1. Fe2Ni5 [C2/m], +4.5% biaxial strain in the (001) plane: DFT (PBEsol) net spin moment 1.2 μB/atom
2. HfSSe, sheet, -0.8% uniaxial strain along a shortest lattice vector: SCAN electron affinity (EA) 5.0 eV
3. O5TiW [Amm2]: PET-OMat-S (machine-learned potential) (remark: without LO-TO splitting) highest Γ-point phonon frequency 808 cm^-1
4. MgO2Sn [Imma]: HSE06@PBE computed lowest direct bandgap 2.611 eV
5. C4MoTaW2 [Amm2]: BLYP near-Fermi-level density of states (DOS, window half-width ≈ 0.2 eV) 0.382 states/eV per atom
6. manganese titanate-II: r2SCAN meta-GGA computed band gap 1.3 eV
7. BrCu2N [C2]: DFT-LDA (remark: doubtful) conventional unit cell angle β 90.76 °
8. Al4InN6Sc [Cm], +3% biaxial strain in the (001) plane, other dimensions held: CHGNet 0.3.0+D3(BJ) (machine-learned potential) strain energy Es 23.66 meV/atom, mean biaxial stress (tension positive) 10.14 GPa
9. LaTaO4 [Cmmm]: DFT (PBE) computed lowest direct bandgap 2.708 eV
10. Li2SrHfGe2 [P-62m]: PET-MAD-S 1.6+D3(BJ) (machine-learned potential) Voigt–Reuss–Hill shear modulus 45.69 GPa, Young's modulus (Voigt–Reuss–Hill average) 108.3 GPa, elastic stiffness constant C11 104.0 GPa, elastic stiffness constant C12 27.06 GPa, elastic stiffness constant C13 34.44 GPa, elastic stiffness constant C33 119.5 GPa
11. MoWS4 [P-6m2]: r2SCAN+D3(BJ) unit-cell parameter a 3.169 Å, length of lattice vector c 12.36 Å, crystal density 6.304 g/cm3, average nearest-neighbor distance 2.403 Å
12. rammelsbergite (nickel diarsenide) [Pnnm], +1.6% biaxial strain in the (001) plane: r2SCAN meta-GGA near-Fermi-level density of states (DOS, window half-width ≈ 0.2 eV) 0.379 states/eV per atom, strain energy Es 5.117 meV/atom, mean biaxial stress (tension positive) 3.108 GPa
13. HfNb3O8 [Immm], +3.6% biaxial strain in the (010) plane: DFT (PBE) atomic volume 13 Å³/atom
14. CrN3Ta2 [P-62m], at 3 GPa: LAK near-Fermi-level density of states (DOS, window half-width ≈ 0.2 eV) 0.229 states/eV per atom, spin polarization ratio near the Fermi energy 54.87 %, max. atomic spin moment ms 2.184 μ_B
15. fluorite cerium dioxide, +4.5% shear strain between [110] and [001]: DFT (PBE) lowest zone-center optical phonon frequency (negative if imaginary) 247.1 cm^-1, mean electronic dielectric constant ε∞ 7.906, n_avg (long-wavelength limit, mean over directions) 2.812 [observed: unstrained CeO2 (fluorite, Fm-3m): electronic permittivity = 5.31, refractive index = 2.2 (infrared)]
16. W4S3Se5 [P3m1], +2% biaxial strain in the (0001) plane: revTPSS average electron effective mass 0.41 mₑ